Mo₅Si₂N₈ (P6̄m2, #187) / r²SCAN / crystallographic density Dx: 6.80 g/cm^3 / decomposition energy (negative if stable): 32 meV atom⁻¹ / crystal binding energy relative to isolated atoms: 5.82 eV atom⁻¹ / DOS at the Fermi level: 0.18 per eV per atom
LiScRu₄Sb₂ (R3̄m, #166) / r²SCAN / crystallographic density Dx: 9.52 g/cm^3 / crystal binding energy relative to isolated atoms: 4.86 eV atom⁻¹ / DOS at the Fermi level: 0.437 per eV per atom
Li2PtAl (F-43m) / r²SCAN+rVV10 / crystallographic density Dx: 7.27 g/cm^3 / decomposition energy (negative if stable): -19 meV atom⁻¹ / crystal binding energy relative to isolated atoms: 3.97 eV atom⁻¹ / DOS at the Fermi level: 0.33 per eV per atom
TmBiS₃ (R3̄, #148) / r²SCAN / crystallographic density Dx: 6.12 g/cm^3 / decomposition energy (negative if stable): 39 meV atom⁻¹
V₂MoO₈ (Pmn2₁, #31) / r²SCAN+rVV10 / crystallographic density Dx: 3.81 g/cm^3 / decomposition energy (negative if stable): 27 meV atom⁻¹ / crystal binding energy relative to isolated atoms: 5.84 eV atom⁻¹
AgSe₃I (Pmna, #53) / r²SCAN+rVV10 / crystallographic density Dx: 5.50 g/cm^3 / decomposition energy (negative if stable): -10 meV atom⁻¹ / crystal binding energy relative to isolated atoms: 2.66 eV atom⁻¹
Be₂Al₃As₃I₄ (P4̄2₁m, #113) / r²SCAN+rVV10 / crystallographic density Dx: 4.23 g/cm^3 / decomposition energy (negative if stable): 24 meV atom⁻¹ / crystal binding energy relative to isolated atoms: 3.44 eV atom⁻¹
Ti₃Pt₅ (Ibam, #72) / r²SCAN / crystallographic density Dx: 15.10 g/cm^3 / decomposition energy (negative if stable): -32 meV atom⁻¹ / crystal binding energy relative to isolated atoms: 6.33 eV atom⁻¹ / DOS at the Fermi level: 0.57 per eV per atom
Yb₃Au₂Te₄ (F4̄3m, #216) / r²SCAN+rVV10 / crystallographic density Dx: 9.44 g/cm^3 / decomposition energy (negative if stable): 25 meV atom⁻¹ / crystal binding energy relative to isolated atoms: 3.93 eV atom⁻¹ / DOS at the Fermi level: 0.41 per eV per atom
Mg₂Zn₅Ge₄TeO₁₈ (P3, #143) / r²SCAN / crystallographic density Dx: 5.93 g/cm^3 / decomposition energy (negative if stable): 31 meV atom⁻¹ / crystal binding energy relative to isolated atoms: 4.50 eV atom⁻¹
Na₃ErCl₆ (P3̄1c, #163) / r²SCAN+rVV10 / crystallographic density Dx: 2.93 g/cm^3 / decomposition energy (negative if stable): 5 meV atom⁻¹
ilmenite-type LiTaO₃ (R3̄, #148) / r²SCAN / crystallographic density Dx: 7.01 g/cm^3 / decomposition energy (negative if stable): 53 meV atom⁻¹ / crystal binding energy relative to isolated atoms: 6.50 eV atom⁻¹; vs experiment: LiTaO3 (trigonal (3m), R3c): density = 7.46 g/cm³ (single crystal)
CsTlF₂ (P2₁/m, #11) / r²SCAN / crystallographic density Dx: 6.25 g/cm^3 / decomposition energy (negative if stable): 30 meV atom⁻¹ / crystal binding energy relative to isolated atoms: 3.47 eV atom⁻¹
Rh₃In₃Sn₄ (Im3̄m, #229) / r²SCAN / crystallographic density Dx: 9.00 g/cm^3 / decomposition energy (negative if stable): -51 meV atom⁻¹ / crystal binding energy relative to isolated atoms: 4.11 eV atom⁻¹ / DOS at the Fermi level: 0.26 per eV per atom
LiPdH (P4/mmm) / PBEsol / crystallographic density Dx: 6.50 g/cm^3 / DOS at the Fermi level: 0.18 per eV per atom
Yb₂Cu₂In (P4/mbm, #127) / r²SCAN / crystallographic density Dx: 9.33 g/cm^3 / decomposition energy (negative if stable): 20 meV atom⁻¹ / crystal binding energy relative to isolated atoms: 3.21 eV atom⁻¹ / DOS at the Fermi level: 0.88 per eV per atom